{"compound": "CaNb2S6", "space_group": "C2/m", "system": "-2% [100] uniaxial strain", "method": "TASK", "calculated band gap [eV]": 1.4}
{"compound": "B4CoFe2La2Pt", "space_group": "C222", "system": "uniaxial strain ∥ [001]: +1.5%, transverse dimensions constant", "method": "DFT-HSE06", "density of states within about 0.2 eV of the Fermi level [states/eV per atom]": 0.273, "energy relative to the unstrained cell [meV/atom]": 3.412, "uniaxial stress, positive in tension [GPa]": 5.065}
{"compound": "AuIn3Zr4", "space_group": "P4/mmm", "method": "DFT-r2SCAN", "energy of formation [eV/atom]": -0.5}
{"compound": "Bi2Ge2S5", "system": "2D form", "method": "TASK", "mean electron mass [m_e]": 0.18}
{"compound": "Co4FeNi8", "space_group": "C2/m", "method": "DFT-HSE06", "net moment [μB/atom]": 1.3}
{"compound": "Nb2Ru3Sn2", "space_group": "R3m", "method": "BEEF-vdW", "volume [Å³/atom]": 18}
{"compound": "CuAu-ordered CuInS2", "system": "biaxially strained by -1.6% in the (001) plane", "method": "PET-OMAD-S (machine-learned potential)", "energy relative to the unstrained cell [meV/atom]": 2.357, "mean in-plane stress, positive in tension [GPa]": -1.121}
{"compound": "CrMoP2", "space_group": "P-6m2", "system": "P-6m2 ordered phase, 12% dissimilar pairs", "method": "DFT-PBEsol", "volume [Å³/atom]": 13}
{"compound": "CuAgB2S4", "space_group": "I-4", "method": "DFT-r2SCAN", "mean electron mass [m_e]": 0.52}
{"compound": "TiNbSi2As2", "space_group": "P4mm", "method": "DFT-r2SCAN", "bulk modulus [GPa]": 147}
{"compound": "Ag6Cu", "space_group": "R-3", "method": "DFT-PBEsol", "volume [Å³/atom]": 16}
{"compound": "C3Lu2Mo2", "space_group": "C2/m", "system": "biaxially strained by -1.5% in the (001) plane", "method": "PBEsol+DMFT", "largest lasting moment of a d shell in the paramagnet [μB]": 0.049, "largest instantaneous moment of a d shell [μB]": 1.717, "mass enhancement of the quasiparticles": 1.047}
{"compound": "C30H15IN9", "space_group": "P1", "system": "at 2 GPa", "method": "r2SCAN+D3(BJ)", "remark": "doubtful: the cell isn't fully relaxed", "largest spin moment on one atom [μB]": 0.097}
{"compound": "vacancy-ordered double perovskite Cs2PtCl6", "space_group": "Fm-3m", "system": "+1.6% uniaxial strain along [110], other dimensions held", "method": "DFT-PBEsol", "mean distance to the nearest neighbour [Å]": 2.610, "shortest distance from Pt to its first shell of neighbours [Å]": 2.323, "longest distance from Pt to its first shell of neighbours [Å]": 2.323}
{"compound": "BeZn4S3Se2", "space_group": "I-4m2", "method": "PET-MAD-S 1.6 (machine-learned potential)", "bulk modulus [GPa]": 72}
{"compound": "BrPPo", "space_group": "P3m1", "method": "HSE06+D3(BJ)", "energy of formation [eV/atom]": -0.1}